Calculated properties

Q: What does DFT (PBEsol) give for In4NPAs2 (I-4, No. 82)?
A: The G_VRH is 30.66 GPa, the Hill-averaged Young's modulus is 80.55 GPa, the stiffness matrix element C11 is 100.2 GPa, the stiffness matrix element C12 is 58.55 GPa, the stiffness matrix element C13 is 58.77 GPa and the stiffness matrix element C33 is 96.01 GPa.

Task: estimate the r²SCAN+D3(BJ) result for TiZr3SSe7 (P3m1).
Answer: density 5.167 g cm⁻³, mean distance to the closest neighbouring atom 2.635 angstrom, cell length a 3.717 angstrom, lattice constant c 24.34 angstrom and average of the 6 shortest interatomic distances from the Ti site 2.587 angstrom

Q: What does HSE06 hybrid DFT give for MgZn3Se3Te (P3m1, No. 156) ((11-20)-plane biaxial strain: +0.5%) (remark: without LO-TO splitting)?
A: The ω_max(Γ) is 301 cm^-1.

Task: estimate the PET-OMAD-S (machine-learned potential) result for BaYAgSTeSe (Cmc21, No. 36).
Answer: polycrystalline transverse sound velocity 2.131 km s⁻¹ and θ_D^el 236.4 K